Calculated properties

With r2SCAN+D3(BJ), we obtain for BiInSb2S6 [Cm] (at 4 GPa) an a of 17.63 angstrom, a b-axis length of 3.826 angstrom, a unit-cell edge length c of 6.702 angstrom, a mass density of 5.623 g/cc, an average nearest-neighbor distance ⟨d$_{NN}$⟩ of 2.599 angstrom and a shortest S–neighbor distance in the first coordination shell of 2.496 angstrom.
With r²SCAN, we obtain for InGaAlAs3 [C2221] an a of 5.832 angstrom, a b-axis length of 17.37 angstrom, a unit-cell edge length c of 5.816 angstrom, a mass density of 4.920 g/cc and an average nearest-neighbor distance ⟨d$_{NN}$⟩ of 2.488 angstrom.